According to VASP (PBEsol with hybrid band edges), 4H-SiC:Al ([Al] = 10^20.2 cm⁻³, growth temperature 1600 °C, anion share 1) (remark: in holes, at the solubility limit) has a log10 doping limit (cm⁻³) of 17.01.